formula & symmetry & method & cell volume per atom [Å³ per atom] \\
\hline
LuBiSe$_3$ & C2/m & vdW-DF3-opt2 & 27.9 \\
NbRhP & Pnma & r²SCAN & 14.2 \\
TlSr$_2$PoO$_6$ & P$\bar{1}$ & r²SCAN & 15.2 \\
MgBr2 & P-3m1 & GGA-PBE & 31.6 \\
lithium hexafluoroferrate (Li$_3$FeF$_6$) & R$\bar{3}$ & r²SCAN & 10.3 \\
AlTiTaO$_6$ & P4$_2$nm & HSE & 10.3 \\
Tl4BaSnTe4 & P2/m & r2SCAN+rVV10 & 35.7 \\
dimolybdenum carbide (Mo$_2$C) & P$\bar{3}$m1 & r²SCAN & 12.5 \\